Simulation summary

[DFT-HSE06] Ti2GeO6 (C222, #21) (remark: doubtful: it includes the strain energy of another functional's geometry): ΔH_mix relative to TiO2 (P6222) and GeO2 (P6222) = -19.26 meV/atom
[rVV10] ordered Sn0.25Ge0.75Te (Pm, #6), B_Ge (site 2 of 3), 1 out of 12 (remark: doubtful: the moment doesn't fit the electron count, so bands are partly filled on this k-mesh): M_tot per cell = 0.535 Bohr magnetons, maximum local spin moment = 0.171 Bohr magnetons
[PET-MAD-S 1.6 (machine-learned potential)] ordered Hf1.5Zr0.5CSn (P3m1, #156): modulus of rigidity (Hill average) = 86.28 GPa, VRH Young's modulus = 207.9 GPa, elastic constant C11 = 224.1 GPa, elastic constant C12 = 51.12 GPa, elastic constant C13 = 72.56 GPa, elastic constant C33 = 216.9 GPa
[TM] intermetallic RuAl3 (P42/mnm, #136), (0 0 1) surface, 9.8 Å thin film: WF = 4.0 eV
[DFT-PBEsol] In2AlPAs2 (P-3m1, #164), In_Al^{0}, 24-atom host supercell, chemical potentials taken from the elemental phases: energy of formation = 0.5 eV
[OFR2] Hf3Zn3N (Fd-3m): average DOS within approximately ±0.4 eV of the Fermi level = 0.581 states/eV per atom
[DFT-r2SCAN] intermetallic Nb5VW4 (P4/mmm, #123), (1 1 0) surface, 9.0 Å thin film: WF = 4.6 eV
[r2SCAN+SOC] Hf2Ti3CN4 (I4mm): average DOS within approximately ±0.2 eV of the Fermi level = 0.371 states/eV per atom
[r2SCAN+SOC] rhodium zinc boride Rh6Zn5B (Immm, #71), (0 0 1) surface, 18.4 Å thin film: WF = 4.7 eV
[DFT-r2SCAN] IrAl2 (P-62m): formation energy per atom = -0.8 eV/atom
[DFT-PBEsol] La4YSn3 (I4/mcm): B0 = 56 GPa
[DFT-r2SCAN] scandium tin nitride Sc2SnN (P63/mmc, #194), (11-20) surface, 4.9 Å thin film: average nearest-neighbor distance ⟨dNN⟩ = 2.322 Å, distance between the top and bottom atomic planes of the slab = 3.253 Å, minimum interatomic distance = 2.044 Å
[DFT-r2SCAN] In2NAs (P1), neutral In vacancy (site 6 of 6), 24-atom cell (remark: doubtful: the moment doesn't fit the electron count, so bands are partly filled on this k-mesh): calculated HOMO-LUMO gap = 0.000 eV
[DFT-HSE06] Sc2GaAl2N5 (Imm2), neutral Al-on-Sc antisite (site 1 of 2), 50-atom cell: calculated max. energy gap near EF = 3.677 eV, calculated HOMO-LUMO gap = 3.677 eV
[DFT-r2SCAN] W2Pt4Ni3, (100) film, about 8 Å thick (on the ordered crystal's own axes), with Cu for the outermost Ni: average DOS within approximately ±0.2 eV of the Fermi level = 0.701 states/eV per atom
[DFT-r2SCAN] intermetallic PtAu3 (R-3m, #166): average DOS within approximately ±0.2 eV of the Fermi level = 0.355 states/eV per atom, average electron speed at the Fermi level = 9.522 10⁵ m/s
[DFT-r2SCAN] Ba2CoSi2O7 (P-421m): maximum local spin moment = 2.569 Bohr magnetons
[DFT-HSE06] YVO3 (Pnma), (100) surface, 11.2 Å film: conduction band minimum below the vacuum level = 2.4 eV
[r2SCAN+D3(BJ)-ATM] strontium molybdenum fluoride SrMoF6 (P312, #149), Li_i^{0}, 24-atom host supercell, chemical potentials taken from the elemental phases: energy of formation = -3.1 eV
[DFT-r2SCAN] intermetallic Ru4FeAl5 (P4/mmm, #123), (1 1 0) surface, 4.2 Å thin film: net spin moment = 0.5 Bohr magnetons per atom
[DFT-r2SCAN] rubidium iron telluride RbFe2Te3 (Cmcm, #63): average DOS within approximately ±0.4 eV of the Fermi level = 0.544 states/eV per atom, maximum local spin moment = 2.859 Bohr magnetons
[DFT-r2SCAN] CaTeO4 (calcium tellurate) (P2/c, #13): unit-cell edge length a = 5.187 Å, b-axis lattice constant = 5.835 Å, c = 5.226 Å
[SOGGA] cubic perovskite strontium metasilicate, F_i^{0}, 40-atom supercell: M_tot per cell = 1 Bohr magnetons, maximum local spin moment = 0.405 Bohr magnetons
[PET-OMat-S (machine-learned potential)] ordered LiInS0.5Te1.5 (C2, #5), Bi_Te (site 1 of 2), 1 out of 12: substitution energy E_sub = 1.7 eV